Calculations on SrCa$_{2}$MgNi in P4/mmm with r²SCAN yield an interband ε$_{2}$ at 0.5 eV of 42, an interband ε$_{2}$ at 0.75 eV of 37, an interband ε$_{2}$ at 1 eV of 25, an interband ε$_{2}$ at 1.25 eV of 19, an interband ε$_{2}$ at 1.5 eV of 14 and an interband ε$_{2}$ at 2 eV of 10.
Calculations on MgAgAu$_{4}$Al$_{2}$ in R-3m with r²SCAN yield an interband ε$_{2}$ at 0.5 eV of 52, an interband ε$_{2}$ at 0.75 eV of 39, an interband ε$_{2}$ at 1 eV of 24, an interband ε$_{2}$ at 1.25 eV of 17, an interband ε$_{2}$ at 1.5 eV of 16 and an interband ε$_{2}$ at 2 eV of 20.
With r²SCAN, we obtain for Y$_{2}$CuIn$_{3}$ in P3m1 an interband ε$_{2}$ at 0.5 eV of 4.9, an interband ε$_{2}$ at 0.75 eV of 9.2, an interband ε$_{2}$ at 1 eV of 26, an interband ε$_{2}$ at 1.25 eV of 35, an interband ε$_{2}$ at 1.5 eV of 26 and an interband ε$_{2}$ at 2 eV of 26.
Calculations on Ca4Bi2N in I4/mmm with r2SCAN+rVV10 yield an interband ε$_{2}$ at 0.5 eV of 11, an interband ε$_{2}$ at 0.75 eV of 10, an interband ε$_{2}$ at 1 eV of 12, an interband ε$_{2}$ at 1.25 eV of 7.0, an interband ε$_{2}$ at 1.5 eV of 4.0 and an interband ε$_{2}$ at 2 eV of 0.17.
With r²SCAN, we obtain for Hf$_{3}$Pd$_{2}$Si$_{4}$ in C2/m an interband ε$_{2}$ at 0.5 eV of 69, an interband ε$_{2}$ at 0.75 eV of 39, an interband ε$_{2}$ at 1 eV of 29, an interband ε$_{2}$ at 1.25 eV of 27, an interband ε$_{2}$ at 1.5 eV of 26 and an interband ε$_{2}$ at 2 eV of 20.
Calculations on TiTa$_{2}$NbB$_{4}$ in Pmm2 with r²SCAN yield an interband ε$_{2}$ at 0.5 eV of 36, an interband ε$_{2}$ at 0.75 eV of 32, an interband ε$_{2}$ at 1 eV of 33, an interband ε$_{2}$ at 1.25 eV of 30, an interband ε$_{2}$ at 1.5 eV of 27 and an interband ε$_{2}$ at 2 eV of 19.
Calculations on CuGa$_{5}$ in I4/mcm with r²SCAN yield an interband ε$_{2}$ at 0.5 eV of 167, an interband ε$_{2}$ at 0.75 eV of 118, an interband ε$_{2}$ at 1 eV of 101, an interband ε$_{2}$ at 1.25 eV of 76, an interband ε$_{2}$ at 1.5 eV of 66 and an interband ε$_{2}$ at 2 eV of 36.
With r²SCAN, we obtain for IrPt2Sb6 in P-31m an interband ε$_{2}$ at 3 eV of 24 and an interband ε$_{2}$ at 5 eV of 8.1.
With r²SCAN, we obtain for Ti$_{2}$Rh$_{3}$Ge in Cmmm an interband ε$_{2}$ at 0.5 eV of 29, an interband ε$_{2}$ at 0.75 eV of 31, an interband ε$_{2}$ at 1 eV of 24, an interband ε$_{2}$ at 1.25 eV of 26, an interband ε$_{2}$ at 1.5 eV of 24 and an interband ε$_{2}$ at 2 eV of 24.
With r²SCAN, we obtain for Mg$_{2}$Rh$_{5}$SnSi$_{2}$ in P4/mbm an interband ε$_{2}$ at 3 eV of 10 and an interband ε$_{2}$ at 5 eV of 8.0.
Calculations on Sm$_{3}$Rh$_{2}$ in R-3 with r²SCAN yield an interband ε$_{2}$ at 3 eV of 17 and an interband ε$_{2}$ at 5 eV of 5.5.
Calculations on V2ZnGa in P4/mmm with r²SCAN yield an interband ε$_{2}$ at 0.5 eV of 20, an interband ε$_{2}$ at 0.75 eV of 15, an interband ε$_{2}$ at 1 eV of 12, an interband ε$_{2}$ at 1.25 eV of 13, an interband ε$_{2}$ at 1.5 eV of 18 and an interband ε$_{2}$ at 2 eV of 24.